Simulation summary

r2SCAN+rVV10 predicts that the reaction Hf-O-H* + TiCl4 → Hf-O-TiCl3* + HCl (next cycle's ligand exchange; following O-H* + HfCl4 → O-HfCl3* + HCl and then O-HfCl3* + H2O → O-HfCl2(OH)* + HCl and then O-HfCl2(OH)* + H2O → O-HfCl(OH)2* + HCl and then O-HfCl(OH)2* + H2O → O-Hf(OH)3* + HCl; the grafted Hf is bonded to one O and one OH of the surface) on low-cristobalite SiO2(101) with 4.9 single silanol groups per square nanometre (1.63 nm² surface cell) (remark: other bonds change too) has a Bader charge of the reacting O atom at the transition state of -1.21 e, a Bader charge of the reacting H atom at the transition state of 0.44 e, a Bader charge of the reacting Ti atom at the transition state of 2.16 e and a Bader charge of the reacting Cl atom at the transition state of -0.44 e.